Simulation summary

LaBiO2Br2 [P4mm] by r²SCAN -> atomic volume 21.7 Å³/atom
YSc2Al6 (10-10) surface [P6/mmm], film thickness 13.4 Å by SG4 -> vacuum work function 4.35 eV